Simulation summary

formula  symmetry  system  observed  theory  remark  result
LaCsSeTe  R3m  -  -  AM05  -  elastic constant C13 19.05 GPa; elastic constant C33 52.18 GPa; elastic constant C44 18.29 GPa; Poisson's ratio (Hill average) 0.260; longitudinal speed of sound in a polycrystal 3.205 km/s; transverse speed of sound in a polycrystal 1.826 km/s
RbMg3CdP3  Pmm2  -  -  r²SCAN  -  elastic Debye temperature 270.1 K
Pd3Au3In2  Pmmm  -  -  HSE06  -  theoretical band gap 0.00 eV
PtAuPb2  Pmma  -  -  SCAN+rVV10  -  theoretical band gap 0.00 eV
stishovite (SiO2)  -  -  density 4.287 g/cm³ (stishovite, calculated from cell), a = 4.18 Å (stishovite, 296 K, X-ray diffraction)  PBEsol  -  density 4.228 g/cm³; mean distance to the nearest neighbour 1.768 Å; lattice constant a 4.194 Å; lattice constant c 2.683 Å; mean distance from the Si site to its 6 nearest neighbours 1.783 Å
Y4Sb3S  Pmm2  +1.5% biaxial strain parallel to (100)  -  r²SCAN  -  lattice constant a 4.212 Å; lattice constant b 7.401 Å; lattice constant c 7.492 Å; density 5.353 g/cm³; mean distance to the nearest neighbour 3.056 Å; shortest distance from Y to its first shell of neighbours 3.027 Å
W3PtS6Se2  C2/m  -  -  LDA  -  density of states within about 0.4 eV of the Fermi level 0.402 states/eV per atom
MgPbSe2  P4/mmm  -  -  r²SCAN  -  formation energy -0.93 eV/atom
Fe5Pb  P-3m1  FM  -  PBEsol  -  net magnetic moment 1.92 μB/atom
SnSe3  P4/nmm  -  -  PET-OMat-S (machine-learned potential)  -  volume 26.1 Å³/atom
In5AlN3Sb3  Amm2  -  -  PBEsol  -  density of states within about 0.4 eV of the Fermi level 0.309 states/eV per atom
C6H6N2OS2  P2_1  pressure: 1 GPa  -  r²SCAN+D3(BJ)  -  theoretical band gap 1.86 eV
TiCl2  Fmm2  -0.5% biaxial strain parallel to (010)  -  DD-RSH-CAM  -  theoretical band gap 1.24 eV
Pb2ZnO2Cl2  C2/m  +1.5% biaxial strain parallel to (001)  -  r²SCAN+rVV10  -  lattice constant a 11.67 Å; lattice constant b 3.847 Å; lattice constant c 7.418 Å; density 6.891 g/cm³; mean distance to the nearest neighbour 2.253 Å; shortest distance from Cl to its first shell of neighbours 2.681 Å
BaSr2Hg4  Immm  -  -  HSE06  -  theoretical band gap 0.00 eV
Sc6In2CN  P4/mmm  -  -  optPBE-vdW  -  density of states within about 0.2 eV of the Fermi level 0.395 states/eV per atom
HfTi2N3  C2/m  -0.5% biaxial strain in the (010) plane  -  PET-OMat-S (machine-learned potential)  -  energy relative to the unstrained cell 0.898 meV/atom; mean in-plane stress, positive in tension -2.775 GPa
B4BiAsSb2  Amm2  -  -  HSE06  -  longest distance from As to its first shell of neighbours 2.195 Å
Ni2AuIn  Pm-3m  -  -  PET-OMat-S (machine-learned potential)  -  volume 14.8 Å³/atom
In7GaSe4S4  P3m1  pressure: 2 GPa  -  HSE06+D3  -  volume 26.0 Å³/atom
CaBeZn2S4  I-42m  -  -  r²SCAN  -  density 3.178 g/cm³; mean distance to the nearest neighbour 2.248 Å; lattice constant a 5.755 Å; lattice constant c 9.721 Å; mean distance from the Ca site to its 4 nearest neighbours 2.690 Å
Sc4CoCu2Ga  R-3m  -1.2% biaxial strain parallel to (10-10)  -  HSE06  -  theoretical band gap 0.00 eV
LiBaPb3B3N6  R-3m  -  -  PBEsol  -  mean electron effective mass 0.42 m_e
SnNbPt2Se8  P2/m  -  -  rVV10  without LO-TO splitting  highest zone-center phonon frequency 220 cm-1